DFT results

When a substrate-free HfO₂ film with a thickness of 4 cation layers, cut parallel to the (010) plane of the polar Pca21 crystal (polar axis along c, clean surfaces) is calculated with HSE06 on r²SCAN+rVV10 geometries (remark: not checked against measurements), the energy of the crystal that it was cut from relative to the bulk monoclinic (P21/c) phase is 72.4 meV per cation.
We ran LDA on r²SCAN+rVV10 geometries on a freestanding (111)-oriented film of cubic ZrO₂ (P4̄3m, 5 cation layers thick) (NH-for-O exchange at a coverage of 2 per 45 Å² on each surface) (remark: not checked against measurements) and found that its energy of the crystal that it was cut from relative to the bulk monoclinic (P21/c) phase is 65.1 meV per cation.
We ran PBEsol on r²SCAN+rVV10 geometries on a substrate-free Hf₀.₅Zr₀.₅O₂ film with a thickness of 6 cation layers, cut parallel to the (001) plane of the polar Pca21 crystal (polar axis: c, cation order: alternating Hf/Zr planes, HF uptake per face: 2 per 26 Å² cell, face labels: by as-cut polarization) (remark: not checked against measurements) and found that its energy of the crystal that it was cut from relative to the bulk monoclinic (P21/c) phase is 55.8 meV per cation.